{"compound": "In5NSb4", "space_group": "No. 82", "method": "r²SCAN", "min. optical phonon freq. at Γ (imag. as negative) [1/cm]": 48.74}
{"compound": "NbRh2Al3", "space_group": "P4/mmm", "method": "GGA-PBEsol", "average volume per atom [Å³ per atom]": 14.2}
{"compound": "In3PAsSb", "space_group": "No. 8", "method": "GW (G₀W₀@HSE06)", "calculated band gap [eV]": 0.49}
{"compound": "NiYB2", "space_group": "No. 38", "method": "HSEsol", "electronic DOS in a window of about ±0.2 eV centered on the Fermi energy [states/eV per atom]": 0.366, "average Fermi velocity [10⁵ m/s]": 3.890}
{"compound": "Na2CdSe2", "space_group": "P3m1", "system": "on the lattice of Na2CdS2", "method": "BLYP", "calculated smallest direct gap [eV]": 0.883}
{"compound": "PtTiSi", "space_group": "No. 216", "system": "biaxial ε_∥ = +2%, (110) plane", "method": "GLLB-SC", "calculated smallest direct gap [eV]": 2.007}
{"compound": "La2CaTe3", "space_group": "No. 164", "system": "+5.4% shear, axes [0001] and [1-100]", "method": "r²SCAN", "calculated band gap [eV]": 0.00}
{"compound": "AuCaAs", "space_group": "No. 186", "method": "PET-OMAD-S (machine-learned potential)", "remark": "without LO-TO splitting", "top zone-centre optical mode [1/cm]": 221}
{"compound": "Sr3Li4Ge2N6", "space_group": "No. 12", "method": "GGA-PBEsol", "formation energy from the elements [eV atom⁻¹]": -0.68}
{"compound": "Cu3CaGe", "space_group": "No. 99", "method": "GGA-PBEsol", "remark": "without LO-TO splitting", "top zone-centre optical mode [1/cm]": 281}
{"compound": "Al2GaP3", "space_group": "No. 156", "method": "PBEsol on HSE06 bands with spin–orbit coupling", "directionally averaged electron mobility at 300 K [cm2/V·s]": 435.7, "basal-plane electron mobility at 300 K [cm2/V·s]": 432.8, "μ_e,∥c (300 K) [cm2/V·s]": 441.6, "hole mobility at 300 K averaged over x, y and z [cm2/V·s]": 132.5, "basal-plane hole mobility at 300 K [cm2/V·s]": 156.5, "c-axis μ_p at 300 K [cm2/V·s]": 84.46}
{"compound": "Ir5Rh", "space_group": "P4/mmm", "method": "r²SCAN", "average volume per atom [Å³ per atom]": 14.1}
{"compound": "TlMgCl3", "space_group": "No. 221", "method": "SevenNet-0 (machine-learned potential)", "average volume per atom [Å³ per atom]": 25.6}
{"compound": "VNaOCl4", "space_group": "No. 5", "method": "DD-r2SCANH+SOC", "calculated band gap [eV]": 3.17}
{"compound": "W2YSi2C", "space_group": "No. 123", "method": "GGA-PBEsol", "bulk modulus B [GPa]": 201}
{"compound": "Zn5OSe4", "space_group": "I-4m2", "method": "r²SCAN", "remark": "without LO-TO splitting", "top zone-centre optical mode [1/cm]": 361}
{"compound": "Cu2InNi", "space_group": "No. 119", "system": "lattice parameters set to NiAgCu2 values", "method": "GGA-PBEsol", "remark": "without LO-TO splitting", "top zone-centre optical mode [1/cm]": 261}
{"compound": "In4ZnCdO8", "space_group": "No. 160", "method": "GGA-PBEsol", "stiffness matrix element C33 [GPa]": 204.7, "stiffness matrix element C44 [GPa]": 36.01, "Voigt-Reuss-Hill Poisson ratio ν_VRH": 0.364, "longitudinal sound speed in the polycrystalline material [km s⁻¹]": 5.465, "v_t (polycrystal) [km s⁻¹]": 2.530, "elastic Debye temperature θ_D [K]": 358.8}
{"compound": "Co2CaSi2", "space_group": "No. 139", "system": "biaxial ε_∥ = +1.2%, (001) plane", "method": "PET-MAD-S 1.6 (machine-learned potential)", "min. optical phonon freq. at Γ (imag. as negative) [1/cm]": 206.6}
{"compound": "Lu3YBa4O10", "space_group": "No. 5", "method": "B3LYP+SOC", "calculated band gap [eV]": 4.30}
{"compound": "HfCr2", "space_group": "Fd-3m", "method": "SG4", "electronic DOS in a window of about ±0.2 eV centered on the Fermi energy [states/eV per atom]": 0.575}
{"compound": "AlZnSc2", "space_group": "No. 123", "system": "+3% (110) biaxial strain, out-of-plane dimension fixed", "method": "PET-OMAD-S (machine-learned potential)", "remark": "without LO-TO splitting", "top zone-centre optical mode [1/cm]": 256}
{"compound": "ZrTaNb2", "space_group": "Fm-3m", "method": "SCAN+rVV10", "formation energy from the elements [eV atom⁻¹]": 0.08}
{"compound": "ZrScN", "space_group": "No. 187", "system": "biaxial ε_∥ = -0.75%, (11-20) plane", "method": "r²SCAN", "unit-cell parameter a [Å]": 3.174, "lattice constant c [Å]": 10.77, "calculated density [g/cc]": 5.283, "average nearest-neighbor distance [Å]": 2.356, "shortest bond length from N to its first coordination sphere [Å]": 2.163, "maximum distance from N to its first-shell neighbors [Å]": 2.322}